When YbZr2Ru3 (P4/mmm, #123) is calculated with r²SCAN, the nearest neighbours (Zr–Ru) is 2.76 Å and the nearest neighbours (Yb–Ru) is 2.94 Å. When LaFe2SiP (I4mm, #107) is calculated with r²SCAN (remark: With all its spins parallel, the crystal lies 71 meV per spin above this order in r2SCAN, which is far less than in the model. So its spins don't follow the model, and none of these values can be relied on), the mean spins with what they induce (Fe) is 2.14 μB. We ran r²SCAN on BaCu3Si2 (C2/m, #12) and found that its reflectance (450 nm) is 44 %, its reflectance (550 nm) is 48 %, its reflectance (633 nm) is 51 % and its reflectance (650 nm) is 53 %. We ran r²SCAN+rVV10 on C8H4N2 (Pmn21, #31) and found that its elastic constant (C11) is 25.8 GPa, its elastic constant (C12) is 7.8 GPa, its elastic constant (C13) is 8.2 GPa, its elastic constant (C22) is 15.7 GPa, its elastic constant (C23) is 9.3 GPa and its elastic constant (C33) is 23.8 GPa. We ran r²SCAN on Ti5Rh4Pd (Pmmm, #47) and found that its states at the Fermi level is 0.95 per eV per atom. We ran r²SCAN on Ni6In2C (Fm-3m, #225) and found that its electrons per atom (filled shells, C 2p) is 3.4 and its band centre from the Fermi level (filled shells, C 2p) is -5.90 eV. We ran r²SCAN+SOC on Ba2Ca2Bi2Se (I4/mmm, #139) and found that its valence spin splitting is 0.00 meV, its valence spin splitting coefficient α is 0.00 eV Å, its conduction spin splitting is 0.00 meV and its conduction spin splitting coefficient α is 0.00 eV Å. We ran r²SCAN+rVV10 shifted to the HSE06 gap on Cs3Y3HfS8 (R-3m) and found that its refractive index at long wavelengths is 2.18, its electronic permittivity is 4.77, its refractive index at 589 nm is 2.30, its birefringence at long wavelengths is 0.092, its birefringence at 589 nm is 0.122 and its Abbe number is 13. We ran r²SCAN on AgZnGa2 (P4/mmm, #123) and found that its wavelength (dip in reflectance) is 620 nm and its reflectance (dip in reflectance) is 76 %. We ran r²SCAN on ScHfPt4Ge2 (Amm2, #38) and found that its states at the Fermi level per eV per atom of its element (Sc 3d) is 0.29, its states at the Fermi level per eV per atom of its element (Hf 5d) is 0.37, its states at the Fermi level per eV per atom of its element (Pt 5d) is 0.17, its states at the Fermi level per eV per atom of its element (Ge 4s) is 0.019 and its states at the Fermi level per eV per atom of its element (Ge 4p) is 0.29. When CuMgInF6 (P42nm) is calculated with r²SCAN, the bulk modulus is 84 GPa. We ran HSE on gamma-Na2ZrF6 and found that its calculated least direct gap is 8.79 eV and its calculated band gap with spin-orbit coupling is 8.79 eV. We ran r²SCAN shifted to the HSE06 gap on Zn2GeF6 (P-31m, #162) and found that its onset of direct absorption at 1 per μm is 5.35 eV, its calculated onset above band gap is 0.44 eV, its onset of direct absorption at 10 per μm is 5.72 eV, its direct absorption at 589 nm is 0.00 per μm and its efficiency of an ideal solar cell 0.5 μm thick by direct absorption is 0.0 %. We ran r²SCAN+rVV10 on FrCmTe2 (R-3m, #166) and found that its formation energy is -1.54 eV/atom. We ran HSE on TiTe4 (P4/mcc) and found that its calculated band gap with spin-orbit coupling is 0.00 eV. We ran HSE on Sr2NiZn2As3 (P63/mmc, #194) and found that its calculated band gap is 0.00 eV. When Ba4Se3Br (I4/mmm, #139) is calculated with r²SCAN+rVV10, the states at the Fermi level is 0.27 per eV per atom. We ran r²SCAN+rVV10 on C10H8Cl4CuN2 (P-1) and found that its volume is 12.4 Å³/atom. We ran r²SCAN on CePd2Al2 (P4/nmm, #129) and found that its log moment slope with log volume is 0.54 and its hydrostatic bulk modulus is 101 GPa. When Ca2TaVO6 (P-1, #2) is calculated with r²SCAN+U, the nearest neighbours (Ta–O) is 1.97 Å, the nearest neighbours (V–O) is 1.98 Å and the nearest neighbours (Ca–O) is 2.33 Å. We ran HSE on PtTeCl2 (P21/m, #11) and found that its calculated band gap is 2.12 eV. We ran r²SCAN on Ba2Au6GaBi (C2/m, #12) and found that its resistivity times mean free path along worst axis is 45.5 ×10⁻¹⁶ Ω m². When Fe6Zn2CN (C2/m, #12) is calculated with r²SCAN, the elastic constant (C44) is 76.6 GPa, the elastic constant (C55) is 77.3 GPa, the elastic constant (C66) is 103 GPa, the elastic constant (C15) is 8.6 GPa, the elastic constant (C25) is 9.7 GPa and the elastic constant (C35) is 13.4 GPa. We ran r²SCAN on Sr2PdSi (Amm2) and found that its states at the Fermi level per eV per atom of its element (Sr 4d) is 0.46, its states at the Fermi level per eV per atom of its element (Pd 4d) is 0.23 and its states at the Fermi level per eV per atom of its element (Si 3p) is 0.62.